First-principles data

[r2SCAN] SrCa2Mg2Ga2 [R-3m]: plasma frequency = 2.17 eV, rms Fermi velocity = 4.06 ×10⁵ m/s, resistivity times mean free path = 46.0 ×10⁻¹⁶ Ω m², lowest plasma frequency = 2.06 eV, highest plasma frequency = 2.23 eV, resistivity times mean free path along best axis = 43.4 ×10⁻¹⁶ Ω m²
[r2SCAN] tetragonal InPd2Hf2 [P4/mbm]: plasma frequency = 3.95 eV, rms Fermi velocity = 4.86 ×10⁵ m/s, resistivity times mean free path = 16.5 ×10⁻¹⁶ Ω m², lowest plasma frequency = 2.53 eV, highest plasma frequency = 5.84 eV, resistivity times mean free path along best axis = 8.22 ×10⁻¹⁶ Ω m²
[r2SCAN] cubic AlPdLi2 [F-43m]: plasma frequency = 7.64 eV, rms Fermi velocity = 9.46 ×10⁵ m/s, resistivity times mean free path = 8.23 ×10⁻¹⁶ Ω m²
[r2SCAN] orthorhombic GaCu3Zr4 [Pmm2]: plasma frequency = 3.00 eV, rms Fermi velocity = 2.63 ×10⁵ m/s, resistivity times mean free path = 15.5 ×10⁻¹⁶ Ω m², lowest plasma frequency = 2.03 eV, highest plasma frequency = 3.54 eV, resistivity times mean free path along best axis = 11.7 ×10⁻¹⁶ Ω m²
[r2SCAN] monoclinic In3Pd6Mn [P21/m]: plasma frequency = 4.46 eV, rms Fermi velocity = 6.38 ×10⁵ m/s, resistivity times mean free path = 16.7 ×10⁻¹⁶ Ω m², lowest plasma frequency = 3.45 eV, highest plasma frequency = 5.63 eV, resistivity times mean free path along best axis = 10.9 ×10⁻¹⁶ Ω m²
[r²SCAN+rVV10] tetragonal Bi4AuPd3Sr2 [P-4m2]: plasma frequency = 3.96 eV, rms Fermi velocity = 6.16 ×10⁵ m/s, resistivity times mean free path = 20.2 ×10⁻¹⁶ Ω m², lowest plasma frequency = 3.04 eV, highest plasma frequency = 4.35 eV, resistivity times mean free path along best axis = 17.1 ×10⁻¹⁶ Ω m²
[r2SCAN] TaCr3Ga2C2 [P3m1]: plasma frequency = 2.63 eV, rms Fermi velocity = 3.75 ×10⁵ m/s, resistivity times mean free path = 29.0 ×10⁻¹⁶ Ω m², lowest plasma frequency = 1.00 eV, highest plasma frequency = 3.14 eV, resistivity times mean free path along best axis = 20.3 ×10⁻¹⁶ Ω m²
[r²SCAN+rVV10] cubic Bi4Ca12N3Se [Im-3m]: plasma frequency = 2.15 eV, rms Fermi velocity = 5.26 ×10⁵ m/s, resistivity times mean free path = 56.8 ×10⁻¹⁶ Ω m²
[r²SCAN+rVV10] InSn2Se3 [Immm]: plasma frequency = 3.36 eV, rms Fermi velocity = 6.95 ×10⁵ m/s, resistivity times mean free path = 31.6 ×10⁻¹⁶ Ω m², lowest plasma frequency = 3.08 eV, highest plasma frequency = 3.67 eV, resistivity times mean free path along best axis = 25.5 ×10⁻¹⁶ Ω m²
[r2SCAN] orthorhombic Ga5Pt4Y2 [Fmmm]: plasma frequency = 3.46 eV, rms Fermi velocity = 5.75 ×10⁵ m/s, resistivity times mean free path = 25.2 ×10⁻¹⁶ Ω m², lowest plasma frequency = 2.95 eV, highest plasma frequency = 3.95 eV, resistivity times mean free path along best axis = 21.2 ×10⁻¹⁶ Ω m²
[r2SCAN] NiPd8Au2 [P-1]: plasma frequency = 4.54 eV, rms Fermi velocity = 3.79 ×10⁵ m/s, resistivity times mean free path = 12.2 ×10⁻¹⁶ Ω m², lowest plasma frequency = 4.37 eV, highest plasma frequency = 4.71 eV, resistivity times mean free path along best axis = 11.2 ×10⁻¹⁶ Ω m²
[r2SCAN] tetragonal MnVTa2 [P4/mmm]: plasma frequency = 5.16 eV, rms Fermi velocity = 3.77 ×10⁵ m/s, resistivity times mean free path = 8.08 ×10⁻¹⁶ Ω m², lowest plasma frequency = 5.14 eV, highest plasma frequency = 5.21 eV, resistivity times mean free path along best axis = 7.89 ×10⁻¹⁶ Ω m²
[r2SCAN] Y3RhIr2 [Cmmm]: plasma frequency = 3.52 eV, rms Fermi velocity = 5.16 ×10⁵ m/s, resistivity times mean free path = 22.7 ×10⁻¹⁶ Ω m², lowest plasma frequency = 2.91 eV, highest plasma frequency = 3.81 eV, resistivity times mean free path along best axis = 19.8 ×10⁻¹⁶ Ω m²
[r2SCAN] hexagonal SnZr4N2S [P-6m2]: plasma frequency = 4.98 eV, rms Fermi velocity = 5.46 ×10⁵ m/s, resistivity times mean free path = 12.2 ×10⁻¹⁶ Ω m², lowest plasma frequency = 2.99 eV, highest plasma frequency = 5.73 eV, resistivity times mean free path along best axis = 9.38 ×10⁻¹⁶ Ω m²
[r2SCAN] cubic ZnAuNiSc [F-43m]: plasma frequency = 6.08 eV, rms Fermi velocity = 6.59 ×10⁵ m/s, resistivity times mean free path = 8.95 ×10⁻¹⁶ Ω m²
[r2SCAN] monoclinic Pt2MgCa2 [C2/c]: plasma frequency = 3.43 eV, rms Fermi velocity = 5.37 ×10⁵ m/s, resistivity times mean free path = 23.8 ×10⁻¹⁶ Ω m², lowest plasma frequency = 2.58 eV, highest plasma frequency = 3.97 eV, resistivity times mean free path along best axis = 18.3 ×10⁻¹⁶ Ω m²